First-principles data

Compound, Space group, Case, Method, Remark, Result
CaAu₂Al, No. 194, "La_{Ca}, 1-in-8 replacement", DFT (PBEsol), -, electronic density of states near the Fermi level (within about 0.4 eV) 0.421 states/eV per atom
Si3GeC4, Amm2, -, DFT (r2SCAN), -, average distance d_avg from Ge to the 4 nearest atoms 1.957 Å
Hf₂TiVN₄, No. 166, "(112̄0) facet, slab thickness = 7.7 Å", SevenNet-l3i5 (machine-learned potential), -, E_surf 2.24 J m⁻²
Hg2Mg5CdTe8, Pm, -, HSEsol, -, theoretical E_g 1.35 eV
ScAgGa, No. 157, "Cu_{Ag} (next to 3 Ga and 6 Sc), 1-in-9 replacement", BEEF-vdW, -, electronic density of states near the Fermi level (within about 0.4 eV) 0.617 states/eV per atom
Sn5S6Se4, Cm, "P substituting for Se (site 3 of 4), 1 in 8", r²SCAN+D3(BJ), -, "cell length a 13.35 Å; b 3.715 Å; unit-cell parameter c 14.47 Å; ⟨d_NN⟩ (dopant site, 3-fold coordination) 2.609 Å; relative change in volume per atom -2.067 %"
LiO, Pnma, "(001) surface, 12.3 Å film", r²SCAN+rVV10, -, electron affinity χ 2.06 eV
Ba3Zr2PbO9, P-3m1, -, mBEEF, doubtful, directionally averaged hole effective mass (harmonic mean) 1.334 m_0
Ba₂CaRuO₆, No. 87, "Ca_{Ba}⁰, supercell size: 30 atoms, reference: pure elements", hybrid DFT (HSE06), not the ground state; doubtful: it includes the strain energy of another functional's geometry, ΔE_f 0.50 eV
Co2Ge3O8, C2/m, -, HSE12s, -, total magnetic moment per atom 0.46 μB per atom
Mg2Cd3Te5, I-4m2, "(100) surface, 9.2 Å film", DFT (r2SCAN), -, electron affinity χ 3.53 eV
TaPt₅, No. 65, "(010) facet, slab thickness = 5.9 Å", hybrid DFT (HSE06), doubtful: it includes the strain energy of another functional's geometry, E_surf 1.64 J m⁻²